DFT results

compound & symmetry & theory & calculated band gap [eV] \\
\hline
AsGa3Sb2 & P6_3mc & DFT (PBEsol) & 0.00 \\